{"formula": "wurtzite AlN", "sg": "P63mc", "case": "Ga on Al's site next to S on N's site, in its lowest form at each charge", "xc": "HSE", "remark": "not checked against measurements", "(+/0) CTL above the VBM [eV]": 5.17, "pressure coefficient of ε(+1/0) − EV [meV/GPa]": 17, "pressure dependence of the (+1/0) level depth below EC, d(EC − ET)/dP [meV/GPa]": 27}
{"formula": "α-AlF3(01-12) with one added AlF3 unit", "case": "reaction Al* + 3 F* + 2 THF(g) → AlF3(THF)2(g) at the added Al atom (originally bonded to 5 F), 1.92 nm² cell", "xc": "ωB97M-V//r²SCAN+rVV10", "remark": "not checked against measurements", "overall ΔE per removed atom [eV]": 0.78}
{"formula": "reaction Ir(Cp)* + O* → Ir(cyclo[CCHCHCHCH])* + OH* on Ir(100)", "xc": "harmonic transition-state theory on r²SCAN+rVV10//rev-vdW-DF2", "remark": "the same calculation in rev-vdW-DF2 missed its lab check on barriers; an adsorbate's ring lies on the surface, and has nearly left its metal", "log10 of the reverse rate constant in s⁻¹ at 300 °C, per site at unit coverages": 1.2}
{"formula": "amorphous 2:1:3 indium-gallium-zinc oxide", "case": "In atom (bonded to 6 O at 2.15 to 2.37 Å), quenched sample no. 5, free of defects", "xc": "HSE06 on r²SCAN geometries", "remark": "such values missed their lab check, which had only other elements; a learned potential made the glass", "¹¹⁵In quadrupole coupling C_Q (eQV_zz/h) [MHz]": 81}